Task: estimate the GGA-PBEsol result for the (11-20) facet of trigonal Si$_3$Ge$_2$Sn (P3m1) (H-capped slab of thickness 8.0 Å).
Answer: CBM depth below vacuum 3.51 eV

Q: What does r²SCAN give for the (001) facet of tetragonal SnNiAu (I4/mmm) (t$_{film}$ = 12.5 Å)?
A: The specific surface energy is 0.73 J/m^2.

Task: estimate the GGA-PBE result for the (11-20) facet of rhombohedral AgLi$_2$ (R3m) (t$_{film}$ = 5.9 Å).
Answer: mean distance to the closest neighbouring atom 2.638 Å, slab thickness between the outermost nuclei 5.489 Å and smallest interatomic separation 2.622 Å

Q: What does r²SCAN give for a Fe atom occupying a Cr lattice site in a sheet of CrSiTe$_3$ (chromium silicon telluride) (1 in every 6 substituted)?
A: The highest spin moment of any atom is 3.323 μ_B.

Task: estimate the WC result for C15 Al$_2$Ca (Fd-3m).
Answer: D(E) averaged from about 0.4 eV below to about 0.4 eV above E$_F$ 0.517 states/eV per atom

Q: What does r²SCAN give for the (11-20) surface of 9R-ZnS (R3m) (3.8 Å film) (remark: doubtful: it includes the strain energy of another functional's geometry)?
A: The specific surface energy is 0.41 J/m^2.

Task: estimate the GGA-PBEsol result for the (11-20) facet of trigonal SnPdAuIn (P3m1) (t$_{film}$ = 4.2 Å).
Answer: specific surface energy 0.94 J/m^2

Q: What does GGA-PBE give for the (010) facet of chalcostibite-type copper antimony diselenide (t$_{film}$ = 10.1 Å)?
A: The specific surface energy is 0.21 J/m^2.

Task: estimate the r²SCAN result for a N atom occupying a C lattice site (site 1 of 4) in trigonal ordered Ge$_{0.5}$Si$_2$Sn$_{0.5}$C$_2$ (P3m1) (1 in every 12 substituted).
Answer: D(E) averaged from about 0.4 eV below to about 0.4 eV above E$_F$ 0.172 states/eV per atom

Q: What does GGA-PBEsol give for the (010) facet of monoclinic SnBaS$_2$ (P2$_1$/c) (t$_{film}$ = 6.0 Å)?
A: The mean distance to the closest neighbouring atom is 2.671 Å, the slab thickness between the outermost nuclei is 3.066 Å and the smallest interatomic separation is 2.541 Å.

Task: estimate the GGA-PBE result for Cu substituting for Co in C15 TaCo2 (Fd-3m) (1 in 16).
Answer: unit-cell parameter a 6.731 Å, average distance from the impurity site to the 6 nearest atoms 2.396 Å and lattice volume change on a per-atom basis 0.446 %

Task: estimate the GFN1-xTB (tight binding) result for a N atom occupying a C lattice site (site 1 of 3) in trigonal Si$_3$C (P3m1) (doped with 8.33% nitrogen) (remark: doubtful: this method may have relaxed the cell to another structure than the given one).
Answer: D(E) averaged from about 0.4 eV below to about 0.4 eV above E$_F$ 0.219 states/eV per atom

Task: estimate the GGA-PBEsol result for orthorhombic ZrFeBiPbO$_6$ (Imm2).
Answer: atomic volume 14.0 A^3/atom

Task: estimate the MACE-MPA-0 (machine-learned potential) result for monoclinic CdZn$_2$Mg$_3$O$_6$ (Pm).
Answer: bulk modulus B$_0$ 108 GPa

As measured, InP (zincblende, F-43m) has a work function of 4.65 eV.
Q: What does GGA-PBEsol give for the (001) facet of rock-salt indium phosphide (t$_{film}$ = 16.4 Å)?
A: The work function φ is 4.66 eV.

Task: estimate the MACE-MPA-0+D3(BJ) (machine-learned potential) result for tetragonal ordered AgBr$_{0.25}$Cl$_{0.25}$I$_{0.5}$ (I4mm) (remark: doubtful: it relaxed to a cell whose proportions differ from the given one's by over 8%).
Answer: G$_{VRH}$ 5.33 GPa, VRH Young's modulus 14.24 GPa, highest zone-center phonon frequency of the computed cell 180.4 cm⁻¹, mixing enthalpy with respect to P4mm Ag$_2$ClI and P4mm Ag$_2$BrI 4.798 meV/atom and Poisson's ratio (Voigt–Reuss–Hill average) 0.336

Q: What does GGA-PBE give for a slab model of the (11-20) surface of NiAs (nickel arsenide) (thickness: approx. 7 Å)?
A: The D(E) averaged from about 0.2 eV below to about 0.2 eV above E$_F$ is 0.627 states/eV per atom.

Experiment gives BaSnO3 (Pm-3m) a band gap of 2.99 eV (cubic perovskite, single crystal, 297 K, indirect, optical transmission).
Q: What does PW91 give for cubic barium stannate?
A: The calculated VBM–CBM gap is 0.52 eV.

Q: What does r²SCAN give for Cd4S2TeSe (Pmm2)?
A: The unit-cell parameter a is 4.331 Å, the b-axis length is 8.660 Å and the c is 6.088 Å.

Q: What does DFT-LDA give for Hf2WTiO8 (Cmmm)?
A: The unit-cell parameter a is 6.638 Å, the b-axis length is 6.729 Å and the c is 6.131 Å.

Q: What does GGA-PBEsol give for monoclinic PdNi$_3$Ir$_4$Ge$_3$Si$_5$ (Pm)?
A: The ΔH$_f$ is -0.56 eV/atom.

Task: estimate the r²SCAN result for HgInGaSe4 (C2).
Answer: average distance from Ga to its 4 nearest neighbors 2.424 Å

Q: What does GGA-PBE give for the (001) surface of Ti3Sn (Cmcm) (4.7 Å film)?
A: The D(E) averaged from about 0.2 eV below to about 0.2 eV above E$_F$ is 1.997 states/eV per atom.

Task: estimate the GGA-PBEsol result for the (10-10) surface of BiPd (P63/mmc) (11.1 Å film).
Answer: mean distance to the closest neighbouring atom 2.789 Å, slab thickness between the outermost nuclei 9.490 Å and smallest interatomic separation 2.777 Å

Q: What does HSE give for monoclinic ordered GeZr$_{0.5}$Ti$_{0.5}$O$_4$ (P2/m)?
A: The calculated VBM–CBM gap is 2.93 eV.

Task: estimate the AM05 result for a S atom occupying a C lattice site in CaC2-type lanthanum dicarbide (1 in every 16 substituted).
Answer: D(E) averaged from about 0.4 eV below to about 0.4 eV above E$_F$ 0.322 states/eV per atom

Task: estimate the GGA-PBEsol result for Y₃In₃GaAlN₈ (C222, no. 21).
Answer: conduction-band effective mass 0.17 mₑ

Q: What does PBE+D3(BJ) give for trigonal TiAsCl (P3m1)?
A: The lowest optical phonon frequency at Γ (imaginary shown as negative) is 141.2 cm⁻¹.

Task: estimate the GGA-PBE result for the (11-20) facet of trigonal SnSi$_2$Ge$_3$ (P3m1) (H-capped slab of thickness 8.2 Å).
Answer: slab thickness between the outermost non-H nuclei 6.530 Å and shortest distance between non-H atoms 2.412 Å

As measured, SnO2 (P42/mnm) has a formation enthalpy of -577.6 kJ/mol (298 K).
Q: What does SevenNet-l3i5 (machine-learned potential) give for trigonal SnO$_2$ (tin dioxide) (P3$_2$21)?
A: The ΔH$_f$ is -1.32 eV/atom.

Q: What does PBE+D3(BJ) give for trigonal AlGa$_2$N$_2$P (P3m1)?
A: The D(E) averaged from about 0.4 eV below to about 0.4 eV above E$_F$ is 0.065 states/eV per atom.

Task: estimate the GGA-PBE result for monoclinic BaSe$_2$ (barium diselenide) (C2/c).
Answer: ΔH$_f$ -1.42 eV/atom